Simulation summary

| Crystal | Symmetry | Case | Method | Remark | Result |
|---|---|---|---|---|---|
| amorphous In-Zn oxide (In:Zn = 1:5) | - | O atom (bonded to 2 In and 2 Zn; 2.86 Å from the defect) at an O vacancy (charge +2; the missing O was bonded to 4 Zn; nearest metals Zn at 2.2 Å, Zn at 2.2 Å, Zn at 2.3 Å, Zn at 2.6 Å and In at 2.9 Å) | r2SCAN meta-GGA | such values missed their lab check; a learned potential made the glass | quadrupole coupling C_Q of ¹⁷O 3.92 MHz; field-gradient asymmetry η 0.64 |
| antimonselite (Sb$_{2}$Se$_{3}$) | - | H interstitial, with the pure elements as reservoirs | r2SCAN+rVV10 with HSE06 band edges | a lower state may be missing; not checked against measurements | formation energy with Fermi level in mid gap 0.34 eV; most stable charge with Fermi level in mid gap 1 e |
| amorphous Ga-Zn oxide (Ga:Zn = 1:5) | - | Zn atom (bonded to 4 O; 3.60 Å from the defect) at an O vacancy (charge 0; the missing O was bonded to 2 Ga and 1 Zn; nearest metals Ga at 1.3 Å, Ga at 1.5 Å, Zn at 2.6 Å, Zn at 3.1 Å and Zn at 3.1 Å) | r2SCAN meta-GGA | not checked against measurements; a learned potential made the glass; with the core hole its sign may differ | initial-state Zn 1s binding-energy shift (relative to its element's mean in the defect-free film) -0.21 eV; initial-state Zn 1s binding-energy shift (relative to the same atom without the defect) -0.04 eV |
| Fd-3m Si_(1−x)Be_x with x = 1.56% (7.7×10²⁰ substitutional Be atoms per cm³) | - | periodic array of neutral dopants, at the undoped r2SCAN lattice, no spin-orbit coupling | HSE06 on r2SCAN geometries | not checked against measurements | dopant scattering potential for holes (rms matrix element times cell volume, between states 0.58 Å⁻¹ apart and 0.29 eV from the band edge) 110 eV Å³ |
| WSi$_{2}$ | I4/mmm, tetragonal | Be at the Si position | r2SCAN meta-GGA | - | Bader charge of Be 1.49 e; magnetic moment of Be 0 μB; relaxation volume -2.7 Å³; shortest Be-Si distance 2.46 Å; shortest Be-W distance 2.62 Å |
| cubic ZnS | - | Ag at the Zn position complexed with a vacant S site, charge -1 | r2SCAN meta-GGA | such values missed their lab check, which had only other elements | initial-state Zn 2p binding-energy shift from the perfect crystal (mean over 3 atoms 2.6 Å from the defect's centre) -0.22 eV; initial-state S 2p binding-energy shift from the perfect crystal (mean over 3 atoms 2.8 Å from the defect's centre) -0.80 eV; initial-state S 2p binding-energy shift from the perfect crystal (mean over 3 atoms 3.9 Å from the defect's centre) -0.37 eV; initial-state Zn 2p binding-energy shift from the perfect crystal (mean over 5 atoms 3.9 Å from the defect's centre) -0.48 eV; initial-state Zn 2p binding-energy shift from the perfect crystal (mean over 3 atoms 4.7 Å from the defect's centre) -0.43 eV; initial-state S 2p binding-energy shift from the perfect crystal (mean over 3 atoms 4.7 Å from the defect's centre) -0.29 eV |
| the reaction AlH3* + CuI* → AlH3I* + Cu* on Al/Cu-terminated θ-CuAl2(101) | - | - | RPBE//rev-vdW-DF2 | this method puts whole depositions too far uphill | reaction energy (each species adsorbed separately) 0.19 eV |
| anatase TiO$_{2}$(001) hydroxylated to 4.7 terminal OH groups/nm² | - | surface Ti atom (bonded to 5 O, and to Cl of the adsorbate; 1.6 Å below the adsorbate-free surface's top heavy atom) beside intact adsorbed MoO2Cl2, coverage 0.78 per nm² | r2SCAN ΔSCF on r2SCAN+rVV10 geometries | its lab check passed, but had no case like this; the real surface's full reconstruction is left out; its calibration, in a metal, may not carry over; less sure for a transition metal in a compound | core-level Ti 2p3/2 binding energy (from the vacuum level of the adsorbate-free surface, calibrated to one measured line) 463.44 eV |
| monoclinic ZrO$_{2}$ | - | F at the O position complexed with Ti at the Zr position, charge -1, spin 1, on the O site with 3 Zr at a mean 2.09 Å, about C1 symmetry, nucleus: Zr with 7 O at 2.09 to 2.27 Å, 3.28 Å from the atom with the most spin | PBEsol on HSE06 geometries | - | net spin on the atom (in its Voronoi cell) 0.055 electrons |
| zinc-blende GaAs | - | Mg at the Ga position complexed with Si at the Ga position, in its lowest form at each charge | DD-r2SCAN | - | relaxation volume (charge 0) 3.8 Å³; slope of the formation energy with tensile biaxial strain in the (001) plane (charge 0, minimum over orientations) -28 meV/%; slope of the formation energy with tensile biaxial strain in the (001) plane (charge 0, maximum over orientations) -17 meV/%; slope of the formation energy with tensile strain under uniaxial stress along [110] (charge 0, minimum over orientations) -15 meV/%; slope of the formation energy with tensile strain under uniaxial stress along [110] (charge 0, maximum over orientations) -7 meV/% |
| amorphous In-Zn mixed oxide with a molar In-to-Zn ratio of 1:1 | - | In atom (bonded to 6 O; to 5 O without the defect; 3.77 Å from the defect) at an O vacancy (charge +2; the missing O was bonded to 3 In and 1 Zn; nearest metals In at 2.0 Å, Zn at 2.2 Å, In at 2.4 Å, In at 2.5 Å and In at 3.5 Å) | r2SCAN meta-GGA | such values missed their lab check, which had only other elements; a learned potential made the glass | quadrupole coupling C_Q of ¹¹⁵In 194 MHz; field-gradient asymmetry η 0.61 |
| aqueous [Hf(C2H5O2)(OH)5]²⁻ | - | octahedral, singlet, ligand bound by 1 alcohol O, protonated at alcohol O; ligand, in any protonation state: ethylene glycol | B3LYP-D4/C-PCM with no outer waters | - | highest harmonic wavenumber 3836 cm-1 |